First-principles data

HSE run on Pt8Sb (platinum antimonide) in No. 139, (110) face, slab thickness = 11.9 Å finished: work function Φ = 5.54 eV
HISS run on (100)-oriented Nb2HfCN2 surface in No. 107, slab thickness = 9.4 Å finished: work function Φ = 3.36 eV
BEEF-vdW run on BaCaCuO3 (barium calcium copper oxide) in No. 12, (100) face, slab thickness = 18.6 Å (remark: doubtful) finished: work function Φ = 2.39 eV
r2SCAN+SOC run on (11-20)-oriented intermetallic Ag6Cu surface in No. 148, slab thickness = 11.2 Å finished: work function Φ = 4.16 eV
mBEEF run on U2Ru2Sn in P4/mbm, (100) surface, 3.7 Å film finished: work function Φ = 3.15 eV
HSE run on MgLaPd2Ge2 (magnesium lanthanum palladium germanide) in No. 164, (10-10) face, slab thickness = 11.2 Å finished: work function Φ = 4.34 eV
HSEsol run on Ti4SiBi2, (101)-oriented film, about 9 Å thick, orientation given in the ordered crystal's axes, with hafnium in place of the outermost titanium finished: work function Φ = 3.65 eV
WC run on Ti2CuAl4 in R3m, (11-20) surface, 4.2 Å film (remark: doubtful: the cells may differ in a second way, such as a distortion that only some of them made, so their differences needn't come from the stated change) finished: work function Φ = 3.76 eV
r2SCAN+rVV10 run on TiCoGe2 (titanium cobalt germanide) in No. 129, (100) face, slab thickness = 9.2 Å finished: work function Φ = 4.58 eV
r²SCAN run on (010)-oriented intermetallic Ca2NiCuSn4 surface in No. 38, slab thickness = 4.4 Å (remark: doubtful) finished: work function Φ = 3.55 eV
vdW-DF2 run on (110)-oriented intermetallic CoPdNi2 surface in No. 123, slab thickness = 3.6 Å finished: work function Φ = 5.28 eV
WC run on CaAlF6 (calcium aluminum fluoride) in No. 225, (001) face, slab thickness = 4.0 Å (remark: doubtful) finished: work function Φ = 8.86 eV
r²SCAN run on Fe3As (iron arsenide) in No. 194, (0001) face, slab thickness = 8.4 Å finished: work function Φ = 4.44 eV
HSE run on Au2GaSb (gold gallium antimonide) in No. 122, (110) face, slab thickness = 6.4 Å (remark: doubtful: the cell's symmetry or starting geometry may have kept it from a lower structure) finished: work function Φ = 4.68 eV
vdW-DF2 run on La2PdCu in Amm2, (010) surface, 7.9 Å film finished: work function Φ = 3.37 eV
HSE run on (001)-oriented intermetallic VCr2Pt8 surface in No. 71, slab thickness = 5.8 Å finished: work function Φ = 5.04 eV
DFT-LDA run on (100)-oriented intermetallic IrRhNi2 surface in No. 119, slab thickness = 3.6 Å finished: work function Φ = 5.25 eV
r2SCAN+rVV10 run on Pt2NiCuAl6 in Cm, (010) surface, 8.3 Å film finished: work function Φ = 4.82 eV
r²SCAN run on BaAgSi (barium silver silicide), (11-20)-oriented film, about 11 Å thick, orientation given in the ordered crystal's axes, with copper in place of the outermost silver finished: work function Φ = 2.99 eV
HISS run on (311)-oriented L12 Pt3Cr surface, slab thickness = 7.0 Å (remark: doubtful) finished: work function Φ = 5.10 eV
MGGAC run on (10-11)-oriented intermetallic PtAg2 surface in No. 164, slab thickness = 4.6 Å finished: work function Φ = 4.87 eV
WC run on RhNi3Si2 in Pmc21, (110) surface, 9.6 Å film finished: work function Φ = 4.50 eV
HSEsol+SOC run on (001)-oriented intermetallic ScPtAg surface in No. 129, slab thickness = 8.7 Å finished: work function Φ = 4.72 eV
GGA-PBEsol run on (100)-oriented intermetallic Mg4PtCu surface in No. 97, slab thickness = 9.6 Å finished: work function Φ = 3.38 eV
GGA-PBEsol run on intermetallic Mn3Fe2Co, (010)-oriented film, thickness ≈ 8 Å, indices referred to the ordered cell (remark: doubtful) finished: work function Φ = 4.96 eV
GGA-PBEsol run on (001)-oriented intermetallic Zr3Zn4In2 surface in No. 12, slab thickness = 14.7 Å finished: work function Φ = 4.20 eV
GGA-PBEsol run on (101)-oriented intermetallic Co2PdNi2 surface in No. 139, slab thickness = 10.0 Å finished: work function Φ = 4.64 eV
HSE06+D3(BJ) run on Zr2TiTe6 in C2/m, sheet, 2 layers finished: work function Φ = 4.90 eV
DFT-LDA run on Zr2ZnSi (zirconium zinc silicide) in No. 38, (010) face, slab thickness = 9.5 Å finished: work function Φ = 3.99 eV
r²SCAN run on TiVAs (titanium vanadium arsenide) in No. 129, (100) face, slab thickness = 8.9 Å finished: work function Φ = 3.97 eV
r²SCAN run on intermetallic YZnSn2, (100)-oriented film, ca. 9 Å thick, outermost tin exchanged for indium finished: work function Φ = 4.11 eV
r²SCAN run on VB (vanadium boride) in No. 141, (110) face, slab thickness = 6.3 Å finished: work function Φ = 4.64 eV